Calculated properties

NpOSe (space group P4/nmm), Cl substituting for Se, 1 in 8 | HSE06 (remark: doubtful: it includes the strain energy of another functional's geometry) | substitution energy: -5.31 eV
Zr2CoSi2 (001) surface (space group C2/m), film thickness 8.2 Å | PBEsol | surface energy γ: 2.19 J m-2
Sr3LaAg2Zn2 (space group Cm) | vdW-DF2 | density of states within about 0.4 eV of the Fermi energy: 0.846 states/eV per atom
NpPd2Si2 (100) surface (space group I4/mmm), film thickness 4.0 Å | LDA (remark: not the ground state) | density of states within about 0.2 eV of the Fermi energy: 2.284 states/eV per atom | spin polarization around the Fermi energy: 71.24 % | largest atomic spin magnetic moment: 3.606 Bohr magnetons
PtNiCu2Al6 (space group P3m1), neutral V_Al (site 3 of 6), 30-site supercell | r²SCAN+SOC | density of states within about 0.4 eV of the Fermi energy: 0.218 states/eV per atom
B2 iron monosilicide, Ga_Fe, 1 of 16 replaced | r2SCAN | unit cell dimension a: 2.749 Å | average distance from the dopant site to its 8 nearest neighbors: 2.471 Å | volume change per atom: 2.385 %
Ru3Pt5 (space group P4/mmm), (110) surface, 5.8 Å film | HSE06 (remark: doubtful: it includes the strain energy of another functional's geometry) | surface energy γ: 2.53 J m-2
6R-calcium disilicide, neutral V_Si (site 1 of 2), 24-atom supercell, Si-rich conditions | optB86b-vdW (remark: doubtful: it includes the strain energy of another functional's geometry) | formation enthalpy: 0.98 eV
Ti4AlSiN2 (11-20) surface (space group P-6m2), film thickness 4.4 Å | HSE06 | work function φ: 3.42 eV
Mn3N2 (manganese(II) nitride) (space group R-3c), (0001) facet, film thickness 9.1 Å | r²SCAN+rVV10 | work function φ: 4.90 eV
Hf6PtIn2 (space group P-62m), neutral In_Hf (14-fold site), vs. pure elements, 27 atoms/cell | r2SCAN | formation enthalpy: 0.24 eV
Ag2TiF6 (silver hexafluorotitanate) (space group P-31m), Mn_Ag, 1 of 6 replaced | LDA+U | calculated width of the largest electronic gap close to EF: 2.066 eV | calculated E_LUMO − E_HOMO: 0.000 eV
TiTe (titanium monotelluride) (space group P4/nmm), neutral V_Ti, 32-site supercell | rVV10 | density of states within about 0.4 eV of the Fermi energy: 0.669 states/eV per atom
Ba2CuO3 (space group Immm), Se_O (next to 1 Cu), 1 of 15 replaced | HSE06 | density of states within about 0.4 eV of the Fermi energy: 0.094 states/eV per atom
Ga3Al5P5As3 (space group Cm), Si_Al (site 2 of 5), doped with 5% silicon | HSE06 | calculated width of the largest electronic gap close to EF: 2.001 eV | calculated E_LUMO − E_HOMO: 0.000 eV
HfAl3 (space group Fmmm) | LAK (remark: doubtful) | Im(ñ) at 589 nm: 2.314
Hf3Co3Ga (space group Cmcm), Sn substituting for Ga, 1 in 6 | HSE06 | density of states within about 0.4 eV of the Fermi energy: 0.513 states/eV per atom
WSeTe (space group C2/m), isolated sheet, N = 4 layers | rev-vdW-DF2 | density of states within about 0.2 eV of the Fermi energy: 0.261 states/eV per atom
In3Ga2As3Sb2 (space group Imm2) | PBEsol | K0: 53 GPa
Ba2MgAu4Zn3 (space group P-4m2) | HSEsol | density of states within about 0.4 eV of the Fermi energy: 0.436 states/eV per atom
Ti2W2N3 (space group I4/mmm), neutral W interstitial, 35-atom cell | r²SCAN+SOC | density of states within about 0.4 eV of the Fermi energy: 0.404 states/eV per atom
TaCrGaC (space group P-6m2), neutral H_i, vs. pure elements, 32 atoms/cell | PBEsol | formation enthalpy: 0.40 eV
MnCuGa (10-10) surface (space group P63/mmc), film thickness 10.6 Å | LDA | density of states within about 0.2 eV of the Fermi energy: 0.714 states/eV per atom | spin polarization around the Fermi energy: -46.30 % | largest atomic spin magnetic moment: 3.434 Bohr magnetons
SrInBi2 (space group P4/mmm), neutral Sr_In, vs. pure elements, 32 atoms/cell | HSE06 (remark: doubtful: it includes the strain energy of another functional's geometry) | formation enthalpy: -1.27 eV
chalcostibite copper antimony disulfide (space group Pnma), C_S (3-fold site), 1 of 16 replaced | r2SCAN | unit cell dimension a: 6.061 Å | b: 3.755 Å | unit cell dimension c: 14.50 Å | average distance from the dopant site to its 3 nearest neighbors: 2.026 Å | volume change per atom: -1.831 %
B-Nb2O5 (space group C2/c), Lu substituting for Nb, 1 in 8 | vdW-DF (remark: doubtful: it includes the strain energy of another functional's geometry) | substitution energy: 2.53 eV
MgRhSi2 (010) surface (space group Cmcm), film thickness 13.4 Å | HSE06 | density of states within about 0.2 eV of the Fermi energy: 0.226 states/eV per atom
SrCuGa6 (space group P4/mmm), neutral V_Sr, 32-site supercell | r2SCAN | average displacement of first-nearest-neighbor atoms away from the defect site: -0.040 Å | largest host-atom relaxation distance: 0.071 Å
Ta8Au (110) surface (space group I4/mmm), film thickness 20.4 Å | EAM (force field) | surface energy γ: 2.13 J m-2
Ti3VN4 (space group Cmmm), neutral Vac_V, vs. pure elements, 32 atoms/cell | SevenNet-0 (machine-learned potential) | formation enthalpy: 2.21 eV
BaSrMgIn (110) surface (space group F-43m), film thickness 8.8 Å | r2SCAN | calculated energy band gap: 0.00 eV
BiSbGeO5 (space group Cm) | r2SCAN | ρ: 6.903 g/cm^3 | average nearest-neighbor distance: 1.908 Å | unit cell dimension a: 5.398 Å | b: 15.88 Å | unit cell dimension c: 5.427 Å | β (conventional cell): 91.53 °